Computed values

Task: estimate the r2SCAN meta-GGA result for the carbon–nitrogen complex (C_O–N_O) in ferroelectric orthorhombic HfO2 (charge +3, at a 3-fold site of O, C1 symmetry, local vibrational mode: the highest of 2, shared by the defect's C and N) (remark: its lab check passed, but had no case like this; the structure may be metastable in r2SCAN).
Answer: harmonic wavenumber 1563 cm-1, harmonic wavenumber (¹⁵N in place of ¹⁴N at the defect's N) 1540 cm-1 and harmonic wavenumber (¹³C in place of ¹²C at the defect's C) 1529 cm-1